Computed values

## MgPb2S2Se (space group I4/mmm)
PBEsol results
hole mass (harmonic mean over directions): 0.358 m_e
shear modulus (Hill average): 21.34 GPa
Young's modulus (Hill average): 56.83 GPa
elastic constant C11: 97.71 GPa
elastic constant C12: 51.91 GPa

## ordered Cd0.4Zn0.6S0.2Te0.8 (space group R3m, No. 160)
r2SCAN+rVV10 results
hole mass (harmonic mean over directions): 0.246 m_e

## Ca2SrAs2 (space group P-3m1, No. 164)
LDA results
hole mass (harmonic mean over directions): 0.506 m_e
shear modulus (Hill average): 22.79 GPa
Young's modulus (Hill average): 58.08 GPa
elastic constant C11: 77.85 GPa
elastic constant C12: 35.57 GPa

## AlZnPSe (space group R3m, No. 160)
r2SCAN results
hole mass (harmonic mean over directions): 0.336 m_e

## ordered LuAl0.5Ga0.5N2 (space group C2/m, No. 12)
LDA results
hole mass (harmonic mean over directions): 0.447 m_e

## SnTlAgCl6 (space group P312, No. 149)
r2SCAN results
hole mass (harmonic mean over directions): 1.878 m_e
highest zone-centre vibration of the computed cell: 292.9 cm⁻¹

## TaLuN2O (space group Fmm2, No. 42)
r2SCAN results
remark: doubtful
hole mass (harmonic mean over directions): 1.034 m_e

## MgLiNaTe2 (space group P3m1, No. 156)
TASK results
hole mass (harmonic mean over directions): 0.818 m_e

## GaZn2LiSe4 (space group I-42m, No. 121)
vdW-DF2 results
hole mass (harmonic mean over directions): 0.319 m_e

## HfTi2FeOs2Al6 (space group Imm2)
HISS results
remark: doubtful
hole mass (harmonic mean over directions): 0.527 m_e

## ordered MgTe0.25S0.5Se0.25 (space group Pmm2, No. 25)
optB88-vdW results
remark: doubtful
hole mass (harmonic mean over directions): 0.675 m_e

## MgCsRbBr2Cl2 (space group I4mm, No. 107)
vdW-DF2 results
hole mass (harmonic mean over directions): 1.998 m_e
energy of mixing from RbCsMgCl4 and RbCsMgBr4 in the I4mm structure: -25.89 meV/atom